[DFT-r2SCAN] MgCu2-type Fe2Zr, (110)-oriented surface, terminated by half a plane of Fe over ZrFe: surface formation energy = 2.5 J m⁻²
[DFT-r2SCAN] GaMg8 (space group I4/mmm), (100)-oriented surface, terminated by half a plane of Mg2Ga over 2 Mg: surface formation energy = 0.8 J m⁻²